First-principles data

[r2SCAN+D3(BJ)-ATM] Ba1 Cs2 Mg2 S4 [C2/m, No. 12]: enthalpy of formation = -1.8 eV per atom
[PBEsol] O6 Ru1 Sr2 Tl1 [Fm3̄m, No. 225] (remark: not the ground state): lowest ω_opt(Γ) (< 0 if imaginary) = -214.3 1/cm
[r2SCAN+D3(BJ)-ATM] Ba2 Cd1 O6 Te1 [R3̄, No. 148], ε_biax = +2.4% in the (0001) plane: cell volume per atom = 15 Å³ per atom
[TPSS] Ge3 Si1 Sn2 [P3m1, No. 156]: density of states within about 0.2 eV of the Fermi energy = 0.055 states/eV per atom
[PBEsol] Ge1 O4 Si1 [Cc, No. 9], ε_biax = +1.6% in the (001) plane: strain energy per atom = 1.582 meV atom⁻¹, average in-plane stress (tensile positive) = 1.011 GPa
[rev-vdW-DF2] In2 O8 Sn1 Te1 [Cmmm, No. 65]: enthalpy of formation = -1.6 eV per atom
[BLYP] Cu1 Rh1 Ti1 [C2/c, No. 15], ε_biax = +1.5% in the (010) plane: cell volume per atom = 15 Å³ per atom
[r2SCAN] Al2B5N6P [R3m]: enthalpy of formation = -0.8 eV per atom
[PBEsol] Cd4 S3 Se1 Te2 Zn2 [C2, No. 5]: lowest ω_opt(Γ) (< 0 if imaginary) = 35.52 1/cm
[PBEsol] MgTa2O6 [P42/mnm], +1.6% uniaxial strain along [110], other dimensions held (remark: without LO-TO splitting): top zone-centre optical mode = 862 1/cm
[r2SCAN] ZrGeO4 [I41/a], +3% biaxial strain in the (001) plane: lowest ω_opt(Γ) (< 0 if imaginary) = 171.2 1/cm, average high-frequency dielectric constant = 4.634, static refractive index n(0) averaged over directions = 2.153, refractive index difference ne − no = -0.068
[HISS] alpha-Ti₃AlC₂: calculated band gap = 0.0 eV; vs measured: band gap 0 eV (MAX phase, a metal, no gap)
[SG4] B1 Ge1 [Iba2, No. 45], in the unit cell of GeC: density of states within about 0.2 eV of the Fermi energy = 0.300 states/eV per atom
[HSE06] AgGeP [R3m], on the lattice of AgSiP: calculated band gap = 1.0 eV
[r2SCAN-L] Al2 H2 Sr1 [P3̄m1, No. 164]: density of states within about 0.2 eV of the Fermi energy = 0.051 states/eV per atom
[rVV10] Bi1 Sb1 Se1 Te2 [P2/m, No. 10], uniaxially strained by +1.5% along [010]: cell volume per atom = 33 Å³ per atom
[SevenNet-0+D3(BJ) (machine-learned potential)] Ge1 Lu2 Mg1 O6 [R3, No. 146]: cell volume per atom = 11 Å³ per atom
[SevenNet-0 (machine-learned potential)] In7PSb6 [I-4m2]: elastic stiffness constant C44 = 15.52 GPa, VRH Poisson's ratio = 0.350, empirical Vickers hardness estimate = 1.940 GPa, longitudinal acoustic velocity (polycrystalline average) = 3.242 km s⁻¹, speed of sound (shear waves, polycrystal) = 1.556 km s⁻¹, Debye temperature from elastic wave velocities = 159.2 K
[r2SCAN] Al1 K1 O4 Zn2 [I4̄2m, No. 121]: me* = 0.31 m_0
[PET-MAD-S 1.6 (machine-learned potential)] Al1 B1 Ga3 Sb5 [R3m, No. 160]: elastic stiffness constant C44 = 32.22 GPa, VRH Poisson's ratio = 0.243, empirical Vickers hardness estimate = 5.211 GPa, longitudinal acoustic velocity (polycrystalline average) = 4.377 km s⁻¹, speed of sound (shear waves, polycrystal) = 2.550 km s⁻¹, Debye temperature from elastic wave velocities = 281.5 K
[r2SCAN+rVV10] L10 PtMn, uniaxially strained by -1.6% along [001]: net spin moment = 0.0 μ_B/atom
[HSE06] Al1 Na1 Se2 [C2/c, No. 15], ε_biax = -1.6% in the (001) plane: calculated Eg (direct) = 3.578 eV
[PBEsol] Cd1 P4 S1 Tl4 [R3m, No. 160] (remark: without LO-TO splitting): top zone-centre optical mode = 305 1/cm
[PBEsol] In4 S1 Se1 [C2/m, No. 12] (remark: without LO-TO splitting): top zone-centre optical mode = 183 1/cm